- NbCu in P4/mmm, #123: r²SCAN volumetric mass density 8.790 g/cm³, average nearest-neighbour interatomic distance 2.745 Å, lattice constant a 2.745 Å, unit cell dimension c 3.922 Å, mean distance d_avg of the 12 nearest atoms from the Cu site 2.755 Å
- Ti3S3SeTe2 in P31m, #157: r2SCAN+D3(BJ) volumetric mass density 4.728 g/cm³, average nearest-neighbour interatomic distance 2.500 Å, lattice constant a 6.128 Å, unit cell dimension c 6.200 Å, mean distance d_avg of the 6 nearest atoms from the Ti site 2.555 Å
- Ti4WCu3 in P4/mmm: r²SCAN volumetric mass density 7.928 g/cm³, average nearest-neighbour interatomic distance 2.674 Å, lattice constant a 3.130 Å, unit cell dimension c 12.10 Å, mean distance d_avg of the 14 nearest atoms from the Cu site 2.856 Å
- Pb2SBr2 in R-3m, #166: r2SCAN+rVV10 volumetric mass density 6.445 g/cm³, average nearest-neighbour interatomic distance 3.007 Å, lattice constant a 4.282 Å, unit cell dimension c 29.51 Å, mean distance d_avg of the 6 nearest atoms from the S site 2.994 Å
- BaSrFeTaO6 in F-43m, #216: HSE (remark: not the ground state) volumetric mass density 7.171 g/cm³, average nearest-neighbour interatomic distance 2.158 Å, lattice constant a 8.024 Å, Ba–neighbour distance averaged over the 12 closest atoms 2.837 Å, Sr–neighbour distance averaged over the 12 closest atoms 2.837 Å
- La2IrRh in Fm-3m: r²SCAN volumetric mass density 10.36 g/cm³, average nearest-neighbour interatomic distance 3.101 Å, lattice constant a 7.163 Å, mean distance d_avg of the 8 nearest atoms from the La site 3.101 Å
- B2 iron monosilicide, +2% biaxial strain in the (110) plane: r²SCAN volumetric mass density 6.715 g/cm³, average nearest-neighbour interatomic distance 2.353 Å, smallest first-neighbour distance of iron 2.353 Å, distance from iron to the furthest atom in its first coordination sphere 2.408 Å, ε⊥ (normal to the (110) plane) -1.571 % [experimental value: unstrained FeSi (P213): density 6.1 g/cm³]
- NbRuBi in F-43m, #216: r²SCAN volumetric mass density 10.84 g/cm³, average nearest-neighbour interatomic distance 2.716 Å, lattice constant a 6.273 Å, mean distance d_avg of the 4 nearest atoms from the Bi site 2.716 Å